Within r²SCAN with HSE06 band edges, an In antisite on the Al site (In_Al) in ordered In0.25Al0.75P [P-43m] (at the allowed chemical potentials that minimize its formation energy) is found to have a ΔEf(q = 0) with the Fermi energy at the VBM of 0.03 eV.
A Mg-for-Cu substitution (Mg_Cu) in Cu3PSe3S [Cm] (lattice site 2a (0 0 0), growth environment most favourable for its incorporation) was studied in r²SCAN with HSE06 band edges (remark: further charges may be stable), where its ΔEf(q = +1) with the Fermi energy at the VBM equals 0.45 eV and its ΔEf(q = 0) with the Fermi energy at the VBM equals 1.55 eV.
Sn on Bi's site in tetragonal scheelite BiVO4 [I41/a] (in the growth that favours it most) was studied in r²SCAN with HSE06 band edges, where its ΔEf(q = +1) with the Fermi energy at the VBM equals -0.68 eV, its ΔEf(q = 0) with the Fermi energy at the VBM equals 1.69 eV and its ΔEf(q = -1) with the Fermi energy at the VBM equals 3.56 eV.
A native Pb interstitial (Pb_i) in PbIBr [Pnma] (at the allowed chemical potentials that minimize its formation energy) was studied in r²SCAN+rVV10 with HSE06 band edges (remark: further charges may be stable), where its ΔEf(q = +4) with the Fermi energy at the VBM equals -2.65 eV, its ΔEf(q = +3) with the Fermi energy at the VBM equals -2.55 eV, its ΔEf(q = +2) with the Fermi energy at the VBM equals -2.41 eV, its ΔEf(q = +1) with the Fermi energy at the VBM equals -0.14 eV and its ΔEf(q = 0) with the Fermi energy at the VBM equals 2.00 eV.
Within r²SCAN+rVV10 with HSE06 band edges, the S vacancy (V_S) in Zn4(P2S6)3 [C2/m] (Wyckoff 4i, x = 0.4, y = 0, z = 0.12, growth conditions giving the defect its lowest formation energy) (remark: further charges may be stable; From another starting structure this defect rearranged the whole cell, so a lower form exists, its energies are upper limits, and its levels may be wrong) is found to have a ΔEf(q = 0) with the Fermi energy at the VBM of 1.14 eV, a ΔEf(q = -1) with the Fermi energy at the VBM of 3.33 eV and a ΔEf(q = -2) with the Fermi energy at the VBM of 5.55 eV.
Te vacancy in Pb2Te3 [C2/c] (site 8f at 0.17 0.4 0.43, in the growth that favours it most) was studied in r²SCAN+rVV10 with HSE06 band edges (remark: further charges may be stable), where its ΔEf(q = 0) with the Fermi energy at the VBM equals 0.55 eV and its ΔEf(q = -2) with the Fermi energy at the VBM equals 2.12 eV.
Within r²SCAN+rVV10 with HSE06 band edges, a Mg-for-Al substitution (Mg_Al) in ordered Ga0.5Al0.5Sb [I-42d] (at the allowed chemical potentials that minimize its formation energy) is found to have a ΔEf(q = 0) with the Fermi energy at the VBM of 0.86 eV and a ΔEf(q = -1) with the Fermi energy at the VBM of 0.88 eV.
A La antisite on the Ag site (La_Ag) in La3AgSiS7 [P6_3] (at the allowed chemical potentials that minimize its formation energy) was studied in r²SCAN with HSE06 band edges (remark: further charges may be stable), where its ΔEf(q = +2) with the Fermi energy at the VBM equals -1.18 eV.